First-principles data

formula & space group & system & method & remark & result \\
\hline
amorphous InGaZnO4 of low density (5.53 g/cm³) & - & Zn atom (bonded to 4 O; 3.78 Å from the defect) at an O vacancy holding one H (charge -1; as H on metal; the missing O was bonded to 1 In and 2 Ga; nearest metals Ga at 1.6 Å, In at 2.1 Å, Ga at 2.5 Å, Zn at 3.4 Å and In at 3.5 Å) & HSE06 on r2SCAN geometries & such values missed their lab check; a learned potential made the glass; metals trap two of the electrons, and in HSE06 such forms are almost never as stable as charge +1; includes a lasting rearrangement of the glass & quadrupole coupling C_Q of ⁶⁷Zn 18.4 MHz \\
gaseous Si(vinyl)4 & - & name: tetravinylsilane & ωB97M-V without VV10//ωB97X-D3(BJ) & - & dipole moment 0.26 D \\
NbCl$_{5}$ adsorbed at the bare (110) facet of RuAl & - & coverage 1.00 per nm², reacted: split into NbCl3 (on Al and Ru) and 2 × Cl (on Al and Ru), 2 Nb-Cl bonds opened & rev-vdW-DF2 & the same calculation in r2SCAN+rVV10 missed its lab check; other products may be lower & reactive adsorption energy from the gas (negative if exothermic) -4.27 eV \\
wurtzite GaN co-doped with Ca (12.5% of cation sites) and Sn (12.5% of cation sites) & - & stress-free, one quasi-random Ga36Ca6Sn6N48 cell, single domain & r2SCAN & not checked against measurements & piezoelectric constant e33 1.01 C/m²; piezoelectric constant e31 -0.44 C/m²; piezoelectric constant e15 -0.30 C/m²; piezoelectric constant e31,f of a clamped film -0.79 C/m² \\
dissociative electron attachment to gas-phase AsCl$_{2}$Br yielding Br⁻ and AsCl$_{2}$ & - & - & B2GP-PLYP-D3(BJ)//ωB97X-D3(BJ) & not checked against measurements & thermochemical threshold energy at 0 K -0.67 eV \\
polar o-Hf$_{0.5}$Zr$_{0.5}$O$_{2}$ with 6.25% of the cations replaced by Si & - & (111) film at -2% biaxial strain, one quasi-random Hf15Zr15Si2O64 cell, uniform polarization reversal with the polar and spacer layers swapping roles & PBEsol & not checked against measurements & switching barrier 14.2 meV per formula unit; energy of the reversed state relative to the start, with the dopants left in place -0.7 meV per formula unit; spontaneous polarization (half the charge switched along c) 42.5 μC/cm² \\
reaction SiI3* → SiI2* + I* on Si-terminated ZrSi2(021) (axes c < a < b) & - & - & harmonic transition-state theory on RPBE//rev-vdW-DF2 & no saddle, as the path falls straight to the products & log10 of the forward rate constant in s⁻¹ (200 °C) 12.9; log10 of the forward rate constant in s⁻¹ (300 °C) 12.8; log10 of the forward rate constant in s⁻¹ (400 °C) 12.8; log10 of the backward rate constant in s⁻¹ (300 °C, per site at unit coverages) 4.1 \\
gaseous AlH3(NEtMe2) & - & name: (ethyldimethylamine)trihydridoaluminium (DMEAA) & ωB97M-V//ωB97X-D3(BJ) & not checked against measurements & vertical ionization energy 9.67 eV; adiabatic ionization energy 8.48 eV \\
amorphous Al$_{2}$O$_{3}$ surface bearing 7.2 OH groups per nm² & - & reaction PH3 → PH2* + H* (with the H going to the surface's O), 1.11 nm² cell, gas at 10 Pa & transition-state theory on optB88-vdW//r2SCAN+rVV10 & r2SCAN+rVV10 missed its lab check on sticking probabilities; includes a surface proton's move; one patch of a glass that a learned potential made; other bonds change too; the slab has a lower form & Arrhenius activation energy of the reaction from the adsorbed state (250 °C) 1.33 eV; log10 of the rate constant of the reaction from the adsorbed state in s⁻¹ (250 °C) -0.5; log10 of the forward rate per site in s⁻¹, ignoring the reverse reaction (250 °C) -7.0 \\
hexagonal VSi$_{2}$ & P6$_{2}$22 & isolated 0.74 nm thick (10-10) slab, 11 atomic layers, both faces Si-terminated and cut 0.64 Å above the next Si layer & PBEsol on rescaled r2SCAN geometries & - & density of states at the Fermi level 0.537 states/(eV atom) \\
transition state of carbon in-diffusion at the (10-10) surface of ruthenium & - & 1.4 C atoms/nm², between its most stable site up to 2.15 Å deep and that 2.15 to 4.3 Å deep & rev-vdW-DF2 & - & height of C above the clean surface's top atoms -2.85 Å; distance from C to the nearest Ru 1.84 Å; Bader charge of C -0.61 e \\
unsupported 7-cation-layer HfO$_{2}$ (112) slab cleaved from the tetragonal P42/nmc phase & - & indexed on a 3.6 × 3.6 × 5.2 Å cell, bare & one-shot HSE06 on r2SCAN+rVV10 orbitals and geometries & not checked against measurements & energy of the crystal that it was cut from relative to the bulk monoclinic (P21/c) phase 155.5 meV per cation \\
pristine monoclinic ZrO$_{2}$(-111) & - & Si atom (in SiH3; bonded to 3 H, and to O of the surface) of reacted Si2H6 (split into SiH3 (on O) and SiH3 (on Zr)), coverage 0.75 per nm² & r2SCAN ΔSCF on r2SCAN+rVV10 geometries & not checked against measurements; other products may be lower & core-level Si 2p3/2 binding-energy shift (relative to Si bonded to 3 H and Si in gaseous Si2H6) -0.39 eV; initial-state part of the Si 2p3/2 shift (relative to Si bonded to 3 H and Si in gaseous Si2H6) 0.61 eV; final-state (screening) part of the Si 2p3/2 shift (relative to Si bonded to 3 H and Si in gaseous Si2H6) -1.00 eV \\
reaction MoBr4* + SiCl3* → MoBr3* + SiBrCl3* on Mo/Si-terminated tetragonal MoSi2(110) & - & - & rev-vdW-DF2 & close to its periodic image, so may depend on the cell's size; a much lower path may exist & Mo-Br distance in the transition state (breaking bond) 3.50 Å; Br-Si distance in the transition state (forming bond) 3.13 Å; magnitude of the transition state's imaginary frequency (rigid slab) 39 cm-1; net Bader charge on the adsorbate in the transition state -1.35 e; zero-point correction to the forward barrier 0.00 eV \\
gas-phase dissociation HfCl(OEt) → HfCl + OEt & - & - & PBE0-D3(BJ)//ωB97X-D3(BJ) & not checked against measurements; the spin-orbit correction may lower a closed shell slightly too much; a structure keeps a stray imaginary mode & bond dissociation energy at 0 K 5.15 eV \\
COOH* → COH* + O* on Pt(111) & - & - & rev-vdW-DF2 & - & O-C distance in the transition state (breaking bond) 1.94 Å; magnitude of the transition state's imaginary frequency (rigid slab) 475 cm-1; net Bader charge on the adsorbate in the transition state -0.51 e; zero-point correction to the forward barrier -0.09 eV \\
Si-I & - & Os$_{\mathrm{i}}$, charge +1, spin 1/2, about D2d symmetry, nucleus: Si with 4 Si at 2.35 to 2.36 Å, 4.5 Å from the atom with the most spin, mean of 8 alike & r2SCAN on HSE06 geometries & sensitive to the k-mesh; the isotropic part lacks core polarization & isotropic ²⁹Si hyperfine coupling a -5.19 MHz; axial ²⁹Si hyperfine coupling b (A∥ = a + 2b) -0.42 MHz \\
4H-SiC & P63mc & Ge on Si's site next to interstitial H, 4H polytype, charge +1, on the Si site with 4 C at 1.89 to 1.90 Å, atom: C with 1 H at 1.11 Å, 3 Si at 1.93 to 2.03 Å and 1 Ge at 2.04 Å, 1.1 Å from the defect & HSE06 ΔSCF on r2SCAN geometries & such values missed their lab check; it made C-H's shift too negative & core-level C 1s binding-energy shift (relative to the same site in the perfect crystal) 1.46 eV; core-level C 1s binding-energy shift (relative to the mean over C's sites in the perfect crystal) 1.48 eV \\
SiOCN glass (H atomic fraction 11%, model stoichiometry Si$_{40}$O$_{40}$N$_{18}$C$_{10}$H$_{14}$) & - & reaction Si-N + HF → Si-F + H-N of one molecule with one Si-N bond, at one 1.73 Å bond picked for a low transition state, with the attacked Si bonded to 2 O, 1 N and 1 C, and the leaving N to 3 Si at angles of 107° and 135° to the bond & PBE0-D3(BJ) on r2SCAN+rVV10 geometries & the same calculation in r2SCAN+rVV10 missed its lab check on reaction energies; the glass is a bond-switching model; the attacked bond doesn't fully break & reaction energy (from the free gas and the empty glass, negative if favourable) -0.12 eV \\
zinc-blende GaP & - & Ni$_{\mathrm{i}}$ & DD-RSH-CAM & - & distance from the Ni atom to its nearest neighbour, P (charge +2) 2.38 Å; distance from the Ni atom to its nearest neighbour, P (charge +1) 2.37 Å; distance from the Ni atom to its nearest neighbour, P (charge 0) 2.25 Å \\
orthorhombic PbZrO$_{3}$ & - & Ag$_{\mathrm{Pb}}$, on the 4h site with 8 O neighbours at a mean 2.73 Å, with the pure elements as reservoirs & r2SCAN with HSE06 band edges & not checked against measurements & formation energy with Fermi level in mid gap 1.86 eV; most stable charge with Fermi level in mid gap -1 e \\
gas-phase reaction Ir(EtCp)(chd) + NH3 → Ir(NH2)(chd) + EtCpH & - & chd: 1,3-cyclohexadiene & transition-state theory on r2SCAN-D4//PBE0-D3(BJ) & not checked against measurements; the saddle lies below the separated products; the barrier from the reactants' complex may be much higher & log10 of the rate per molecule in s⁻¹ under 100 Pa of the co-reactant (200 °C) -12.2; log10 of the rate per molecule in s⁻¹ under 100 Pa of the co-reactant (300 °C) -9.7; log10 of the rate per molecule in s⁻¹ under 100 Pa of the co-reactant (400 °C) -7.9 \\
reaction Ir(Me-amd)(CO)2(g) → Ir(s) + 1/2 CH3CHNCH3(g) + 1/2 CH3NCCH2(g) + CH2NH(g) + 2 CO(g) & - & Me-amd: N,N'-dimethylacetamidinate & CCSD(T) with measured sublimation enthalpies & - & reaction enthalpy at 298 K 2.54 eV \\
Al3Zr & I4/mmm & interstitial Al, D023 structure & RPBE + dilute-defect thermodynamics & not checked against measurements; a host atom left its site as it relaxed & effective formation energy at low temperature (stoichiometric crystal) 2.19 eV \\